[rev-vdW-DF2] bilayer ZnCl2 of CdI2 type with parallel layers in AbC/AbC stacking, stacking notation starts at the bottom, capitals mark anions (remark: not checked against measurements): interlayer spacing between the facing atomic planes = 3.083 Å, interlayer shear mode of rigid layers = 16.8 cm-1, interlayer breathing mode of rigid layers = 35.5 cm-1
[r2SCAN+rVV10] bilayer of α-In2Se3-type In2Te3 (fourfold side down) in AbBcA CaAbC stacking, stacking notation starts at the bottom, capitals mark anions (remark: rough, as the gap is nearly or fully closed; a layer's own planes slip at some shifts, so it may keep its form only by symmetry): interlayer spacing between the facing atomic planes = 3.366 Å, interlayer shear mode of rigid layers = 10.0 cm-1, interlayer breathing mode of rigid layers = 18.3 cm-1
[rev-vdW-DF2] SnS2-supported PtSSe layer (S-Pt-Se bottom to top) in AbC AbC registry, site letters run upward, cations lowercase and anions uppercase, layers constrained to equal in-plane lattice constants (remark: not checked against measurements; sensitive to the choice of valence shells): interlayer spacing between the facing atomic planes = 2.703 Å
[r2SCAN+rVV10] van der Waals bilayer of MoSSe in AbA BcB registry with the S sides of its two S-Mo-Se layers facing each other, biaxial strain of -4%, stacking sequence read from the bottom up, capital letters denote anions (remark: not checked against measurements): interlayer spacing between the facing atomic planes = 3.128 Å, electrostatic potential step (vacuum above minus below) = -54.5 mV, interlayer shear mode of rigid layers = 18.2 cm-1, interlayer breathing mode of rigid layers = 31.6 cm-1, splitting of the top two valence bands at K = 56 meV, mean electrostatic potential at the upper layer's atoms minus the lower's = -52.8 mV
[r2SCAN+rVV10] bilayer of HfSSe (S-Hf-Se from the bottom) on HfSSe (Se-Hf-S from the bottom) in AcB CaB stacking, stacking notation starts at the bottom, capitals mark anions (remark: not checked against measurements): interlayer spacing between the facing atomic planes = 3.099 Å, electrostatic potential step (vacuum above minus below) = -13.7 mV, interlayer shear mode of rigid layers = 12.1 cm-1, interlayer breathing mode of rigid layers = 27.8 cm-1, mean electrostatic potential at the upper layer's atoms minus the lower's = -8.3 mV, electron transfer from the lower layer to the upper = 0.35 ×10¹² cm⁻²
[rev-vdW-DF2] a bilayer of GaSe-type GaInS2 (S-Ga-In-S from the bottom) on HfSe2 in AbC AbbA stacking, sites lettered from the bottom, anions in capitals, strained to a common lattice (remark: not checked against measurements; sensitive to the choice of valence shells): interlayer spacing between the facing atomic planes = 3.001 Å
[r2SCAN+rVV10] van der Waals bilayer of WSSe in AbA BcB registry with the S sides of its two S-W-Se layers facing each other, compressive normal stress of 4 GPa across the layers, letters run bottom to top, capital letters denote anions (remark: not checked against measurements): interlayer spacing between the facing atomic planes = 2.762 Å, electrostatic potential step (vacuum above minus below) = -119.3 mV, interlayer shear mode of rigid layers = 24.2 cm-1, interlayer breathing mode of rigid layers = 43.8 cm-1, splitting of the top two valence bands at K = 130 meV, mean electrostatic potential at the upper layer's atoms minus the lower's = -118.1 mV
[LDA] antiparallel bilayer of H-WTe2 on GaS in AbbA BaB stacking, site letters run upward, cations lowercase and anions uppercase, layers constrained to equal in-plane lattice constants (remark: not checked against measurements): interlayer spacing between the facing atomic planes = 3.195 Å, electrostatic potential step (vacuum above minus below) = 25.6 mV, interlayer shear mode of rigid layers = 17.1 cm-1, interlayer breathing mode of rigid layers = 28.2 cm-1
[r2SCAN+rVV10] α-In2Se3-type In2S3 bilayer with AbBcA BaCcB stacking and the fourfold-coordinated cations of both layers away from the interface, compressive normal stress of 2 GPa across the layers, letters run bottom to top, capital letters denote anions (remark: not checked against measurements; a layer's own planes slip at some shifts, so it may keep its form only by symmetry): interlayer spacing between the facing atomic planes = 2.718 Å, electrostatic potential step (vacuum above minus below) = 2.0 mV, interlayer shear mode of rigid layers = 21.3 cm-1, interlayer breathing mode of rigid layers = 36.8 cm-1, mean electrostatic potential at the upper layer's atoms minus the lower's = 1.2 mV, electron transfer from the lower layer to the upper = -0.68 ×10¹² cm⁻²
[LDA] a bilayer of GaSe-type GaInS2 (S-Ga-In-S from the bottom) in AbbA BaaB stacking, sites lettered from the bottom, anions in capitals (remark: not checked against measurements): interlayer spacing between the facing atomic planes = 2.951 Å, electrostatic potential step (vacuum above minus below) = -741.3 mV, interlayer shear mode of rigid layers = 15.2 cm-1, interlayer breathing mode of rigid layers = 29.8 cm-1
[LDA] a parallel bilayer of CdI2-type ZnCl2 on GaS in AbbA BcA stacking, sites lettered from the bottom, anions in capitals, strained to a common lattice (remark: not checked against measurements): interlayer spacing between the facing atomic planes = 3.025 Å, electrostatic potential step (vacuum above minus below) = 90.2 mV, interlayer shear mode of rigid layers = 16.5 cm-1, interlayer breathing mode of rigid layers = 33.0 cm-1
[optB86b-vdW] bilayer of BiTeI (Te-Bi-I from the bottom) on BiTeI (I-Bi-Te from the bottom) in AcB CaB stacking, stacking notation starts at the bottom, capitals mark anions (remark: not checked against measurements; sensitive to the choice of valence shells): interlayer spacing between the facing atomic planes = 3.048 Å
[optB86b-vdW] 2L PbBr2 (CdI2-type) in antiparallel AbC AcB stacking, stacking notation starts at the bottom, capitals mark anions (remark: not checked against measurements; sensitive to the choice of valence shells): interlayer spacing between the facing atomic planes = 2.952 Å
[r2SCAN+rVV10] an antiparallel bilayer of GaSe-type InS in AbbA CbbC stacking, sites lettered from the bottom, anions in capitals: interlayer spacing between the facing atomic planes = 2.995 Å, interlayer shear mode of rigid layers = 15.1 cm-1, interlayer breathing mode of rigid layers = 25.2 cm-1
[r2SCAN+rVV10] a bilayer of GaSe-type GaInS2 (S-Ga-In-S from the bottom) on GaSe in AbbA BaaB stacking, sites lettered from the bottom, anions in capitals, strained to a common lattice (remark: not checked against measurements): interlayer spacing between the facing atomic planes = 3.243 Å, electrostatic potential step (vacuum above minus below) = -404.6 mV, interlayer shear mode of rigid layers = 13.8 cm-1, interlayer breathing mode of rigid layers = 26.9 cm-1, electron transfer from the lower layer to the upper = 0.64 ×10¹² cm⁻²
[LDA] parallel-stacked bilayer MgBr2 (AbC AbC), stacking notation starts at the bottom, capitals mark anions (remark: not checked against measurements): interlayer spacing between the facing atomic planes = 3.130 Å, interlayer shear mode of rigid layers = 15.2 cm-1, interlayer breathing mode of rigid layers = 31.5 cm-1
[LDA] HfSe2-supported HfSSe layer (S-Hf-Se bottom to top) in AbC AbC registry, site letters run upward, cations lowercase and anions uppercase, layers constrained to equal in-plane lattice constants (remark: not checked against measurements; rough, as the gap is nearly or fully closed): interlayer spacing between the facing atomic planes = 2.840 Å, electrostatic potential step (vacuum above minus below) = -25.0 mV, interlayer shear mode of rigid layers = 16.4 cm-1, interlayer breathing mode of rigid layers = 32.1 cm-1